DFT results

| Crystal | Space group | Case | Functional | Result |
|---|---|---|---|---|
| rhombohedral intermetallic Sc<sub>2</sub>Ru<sub>3</sub>Co | R-3m | +1% uniaxial strain along [0001] | HSE06 hybrid DFT | D(E) averaged from about 0.2 eV below to about 0.2 eV above E<sub>F</sub> 0.424 states/eV per atom; spin polarization around the Fermi energy -21.77 %; largest single-site spin moment (m<sub>max</sub>) 1.863 μ_B |
| 6R-TaS<sub>2</sub> | - | - | TM | D(E) averaged from about 0.2 eV below to about 0.2 eV above E<sub>F</sub> 0.576 states/eV per atom |